First-principles data

With HISS, we obtain for SrMg<sub>2</sub>Hg<sub>2</sub> (space group I4/mmm) ((100) in-plane biaxial strain of +1.6%) (remark: doubtful: the k-mesh, or the interpolation on it, may be too coarse) a near-Fermi-level density of states (DOS, window half-width ≈ 0.2 eV) of 0.492 states/eV per atom, a strain energy E<sub>s</sub> of 3.407 meV/atom and a mean in-plane stress (negative in compression) of 1.144 GPa.